Simulation summary

At the linear response in PBEsol level, cubic rhenium(VI) oxide shows an electron-phonon coupling λ of 0.19.

At the AMSET (r2SCAN's bands fitted to HSE06's, with spin-orbit coupling) level, GaPON$_2$ (space group P2$_1$) (temperature: 300, bands: hse06, carriers: electrons, doping: 19) shows a Seebeck coefficient with 10¹⁹ electrons per cm³ at 300 K by AMSET of -178 μV/K, a peak power factor with electrons at 300 K by AMSET of 3.7 μW/(cm K²), a peak power factor with electrons at 300 K by AMSET along the best axis of 4.0 μW/(cm K²), a ratio of the best axis's peak power factor with electrons at 300 K by AMSET to the worst axis's at that doping of 1.2 and a peak figure of merit with electrons at 300 K for an assumed lattice of 0.10.

At the r2SCAN, from the optical spectrum level, AlSi$_7$C$_8$ (space group F$\bar{4}$3m) shows a plasma energy of the free electrons of 2.69 eV.

At the r2SCAN meta-GGA level, Mg3B4O (space group R-3m) shows a volume of 9.5 Å³ per atom.